* clean Ru(0001), surface Ru atom (bonded to 9 Ru, and to Cl of the adsorbate; level with the adsorbate-free surface's top heavy atom) beside intact adsorbed SiMe3Cl, surface coverage 0.99 nm⁻²: r2SCAN ΔSCF on r2SCAN+rVV10 geometries (remark: its lab check passed, but had no case like this; at best metastable, as a reacted form is lower) core-level Ru 3d5/2 binding energy (from the Fermi level, calibrated to one measured line) 279.72 eV, core-level Ru 3d5/2 binding-energy shift (relative to the substrate's own line) -0.28 eV, initial-state part of the Ru 3d5/2 shift (relative to the substrate's own line) -0.23 eV, final-state (screening) part of the Ru 3d5/2 shift (relative to the substrate's own line) -0.05 eV
* gaseous RhCp(C4H6), name: (butadiene)(cyclopentadienyl)rhodium: binary-encounter-Bethe (BEB) theory on Hartree-Fock orbitals with an ωB97M-V threshold (remark: not checked against measurements; Hartree-Fock's electronic state may differ from DFT's) total electron-impact ionization cross section at 50 eV 24.2 Å², total electron-impact ionization cross section at 70 eV 25.6 Å², total electron-impact ionization cross section at 100 eV 25.1 Å², total electron-impact ionization cross section at 200 eV 20.1 Å², total electron-impact ionization cross section at 500 eV 11.9 Å², total electron-impact ionization cross section at 1000 eV 7.22 Å²
* β-Si₃N₄, Al-H pair (Al_Si–Hᵢ), charge -1, spin 1/2, about Cs symmetry, nucleus: Si with 4 N at 1.73 to 1.74 Å, 2.71 Å from the atom with the most spin: PBEsol on HSE06 geometries (remark: this charge is never the stable one) net spin on the atom (in its Voronoi cell) 0.000 electrons
* gas-phase reaction AlH2(EtCp) → AlH + cyclo[C(CH2CH3)CHCH2CHCH]: ωB97M-V//PBE0-D3(BJ) (remark: this method missed its lab check on main-group barriers; a bond opens before this saddle, over an unknown barrier) activation enthalpy at 298 K (one step) 207.5 kJ/mol